{"compound": "splitting of CHCHCH* into C2H2* + CH* on the mixed aluminum/rhodium-terminated RhAl(110) surface", "method": "harmonic transition-state theory on r²SCAN+rVV10//rev-vdW-DF2", "remark": "the same calculation in rev-vdW-DF2 missed its lab check on barriers; the saddle has no imaginary mode on a rigid slab; the barrier may be too low, as DFT didn't follow the whole path", "decadic logarithm of the forward rate coefficient in s⁻¹ at 200 °C": 0.2, "decadic logarithm of the forward rate coefficient in s⁻¹ at 300 °C": 2.5, "decadic logarithm of the forward rate coefficient in s⁻¹ at 400 °C": 4.1, "log10 k_b (s⁻¹ per site, unit coverages) at 300 °C": 1.7}
{"compound": "Ta-Be compound Ta2Be", "space_group": "I4/mcm, No. 140", "system": "(001) top surface, current in that plane and perpendicular to [100], single crystal with fully diffuse surfaces", "method": "r²SCAN + a Boltzmann size-effect model", "remark": "not checked against measurements; its bulk resistivity comes from a calculation that missed its lab check", "line resistivity at 295 K (5 nm CD, aspect ratio 1) [uOhm cm]": 60.2, "line resistivity at 295 K (10 nm CD, aspect ratio 1) [uOhm cm]": 47.6, "line resistivity at 295 K (20 nm CD, aspect ratio 1) [uOhm cm]": 41.6}